DFT results

Within SCAN, Al3Ga4As7 (R3m) is found to have an orientationally averaged effective hole mass (harmonic average) of 0.152 m_e.
Within r²SCAN, Ca3FeN3 (P63/m) (+1% biaxial strain in the (0001) plane) is found to have a density of states within about 0.4 eV of the Fermi energy of 0.221 states/eV per atom and a maximum site-projected spin moment of 2.065 μ_B.
Within GGA-PBEsol, NiPtIr$_{2}$Si$_{4}$ (Amm2) (ε$_{biax}$ = -1.2% in the (010) plane) is found to have a distance from Ir to its farthest first-shell neighbor of 2.505 angstrom and a lattice strain Δd/d$_{0}$ of the (010) planes of 1.755 %.
NbFeBa$_{2}$O$_{6}$ (P4/mmm) (ε$_{biax}$ = +3% in the (001) plane) was studied in GGA-PBEsol (remark: not the ground state), where its lattice strain Δd/d$_{0}$ of the (001) planes equals -2.902 %.
Within SCAN, VTa$_{4}$N$_{5}$ (P$\bar{6}$m2) (ε$_{biax}$ = +1.6% in the (0001) plane) is found to have an average volume per atom of 10.6 Å³/atom.
Within GGA-PBEsol, Al$_{4}$PSb$_{3}$ (Pmm2) (ε$_{biax}$ = +2% in the (001) plane) is found to have a distance from Sb to its farthest first-shell neighbor of 2.719 angstrom and a lattice strain Δd/d$_{0}$ of the (001) planes of -2.115 %.
A 2D form of WNbS$_{2}$Te$_{2}$ (in-plane ε$_{xx}$ = ε$_{yy}$ = +1%) was studied in rVV10 (remark: doubtful), where its work function equals 4.94 eV.
HgCdTe$_{2}$ (P$\bar{4}$m2) was studied in revPBE (remark: doubtful: the gap is so narrow that the bands may be crossed or inverted), where its calculated minimum direct energy gap equals 0.052 eV.
Within rSCAN, MnP-type FeAs (Pnma) is found to have a magnetic moment of 0.00 μ_B/atom.
Li2ClF (P4/mmm) (+3% uniaxial strain along [100]) was studied in PET-OMAD-S (machine-learned potential), where its softest optical mode frequency at q = 0 (negative if unstable) equals -254.6 cm⁻¹.
Ga$_{3}$Ni$_{12}$Hf (P4/mmm) ((001) biaxial strain, ε$_{∥}$ = +2%, ε$_{⊥}$ = 0) was studied in LDA, where its maximum site-projected spin moment equals 0.059 μ_B, its ΔE vs. the undeformed cell equals 11.96 meV per atom and its average in-plane stress (σ$_{xx}$ + σ$_{yy}$)/2 (tensile > 0) equals 8.594 GPa.
Be2C (Fm-3m) was studied in TPSS, where its average electron effective mass equals 0.29 m_e.
FeNb$_{2}$TaC$_{2}$ (P6$_{3}$/mmc) was studied in GGA-PBE, where its average volume per atom equals 12.9 Å³/atom.
ZnHgTe$_{2}$ (R3m) (ε$_{biax}$ = +2.4% in the (0001) plane) was studied in Stillinger-Weber (force field), where its ΔE vs. the undeformed cell equals 9.327 meV per atom and its average in-plane stress (σ$_{xx}$ + σ$_{yy}$)/2 (tensile > 0) equals 1.982 GPa.
Within rSCAN, Sn$_{3}$In$_{3}$Au$_{2}$Ni$_{2}$ (P3m1) (ε$_{biax}$ = +1.6% in the (10$\bar{1}$0) plane) is found to have a density of states within about 0.2 eV of the Fermi energy of 0.316 states/eV per atom.
Within GGA-PBE, Zn$_{5}$CdS$_{5}$Se (P3m1) (ε$_{biax}$ = -1.6% in the (10$\bar{1}$0) plane) is found to have a ΔE vs. the undeformed cell of 4.367 meV per atom and an average in-plane stress (σ$_{xx}$ + σ$_{yy}$)/2 (tensile > 0) of -1.882 GPa.